compound; space group; system; functional; remark; result; observed
S4VW; C2/m; -; HSEsol; -; computed electronic band gap 0.00 eV; -
CSi; P3m1; +0.75% shear deformation between [11-20] and [0001]; DFT-r2SCAN; -; "onset of the high-absorption region (α ≥ 10/μm) 5.092 eV; reflectivity at 589 nm 20.35 %; index of refraction at 589 nm 2.644; absorption index k at 589 nm 0.000; index of refraction at 193 nm 3.898; absorption index k at 193 nm 1.174"; unstrained CSi (α, wurtzite, P63mc): refractive index = 2.65 (300 K)
La2Mn3ZnSi4; P-4m2; spins ferromagnetic; GAM; doubtful: it includes the strain energy of another functional's geometry; heat of formation -0.39 eV atom⁻¹; -
IOSc; C2/m; -; DD-r²SCANH; -; computed electronic band gap 3.80 eV; -
Al4As3InN2; R3m; -; PET-OMat-S (machine-learned potential); -; "C44 30.89 GPa; Poisson's ratio (Hill) 0.351; empirical Vickers hardness estimate 3.961 GPa; longitudinal acoustic velocity (polycrystalline average) 5.229 km/s; polycrystalline shear wave velocity 2.503 km/s; Debye temperature from elastic wave velocities 314.8 K"; -
CeIn2Pd; Cmcm; -; optPBE-vdW; doubtful: it includes the strain energy of another functional's geometry; heat of formation -0.52 eV atom⁻¹; -
Ba2H3In3Si3Sr; R3; -; DFT-PBEsol; -; electron effective mass m* 0.30 m0; -
Mn2PRh3; P-3m1; -; DFT-r2SCAN; -; atomic volume 13.7 Å^3/atom; -
NbV2Ge6; C222; -2.25% biaxial strain in the (010) plane, other dimensions held; optB88-vdW; -; near-Fermi-level density of states (DOS, window half-width ≈ 0.2 eV) 0.530 states/eV per atom; -
CrLa2MgO6; R-3; +0.8% (0001) biaxial strain; DFT-r2SCAN; -; atomic volume 11.9 Å^3/atom; -
Bi2O7Si2; C2/m; +0.5% (001) biaxial strain; MACE-MPA-0 (machine-learned potential); -; atomic volume 14.3 Å^3/atom; -
In3Pu; P4/mmm; +1.6% (001) biaxial strain; DFT-PBEsol; not the ground state; total magnetic moment per atom 0.00 μ_B/atom; -